Calculations on Ba2Pb2As2O (I4/mmm) (on the lattice of Ba2Ca2As2O) with HSE06 (remark: without LO-TO splitting) yield a maximum zone-center phonon frequency (no LO-TO splitting) of 154 1/cm.
With r2SCAN+rVV10, we obtain for TiSn2Se6 (C2/m) (cell parameters taken from ZrSn2Se6) a softest optical mode frequency at q = 0 (negative if unstable) of -106.6 1/cm.